Calculated properties

Compound & Space group & System & Method & Result \\
\hline
CsAt & Fm-3m & - & HSE06 & theoretical minimum direct band gap 4.12 eV \\
hexagonal Li$_3$PdHF$_2$ & P$\bar{6}$m2 & - & r2SCAN & V/N 9.8 Å³ per atom \\
hexagonal TlIrO$_3$ & P6$_3$/mmc & wavelength: 633, thickness: 10 & r2SCAN & color coordinate b* -8; chroma 8; solar absorptivity of a planar surface 69 %; daylight transmittance at a film thickness of 10 nm 76 %; width of the photon-energy range with indefinite permittivity 1.03 eV; reflectance contrast between polarisations at 633 nm 16 points \\
cubic CsPaO$_3$ & Pm$\bar{3}$m & - & r2SCAN & static dielectric constant 23.3 \\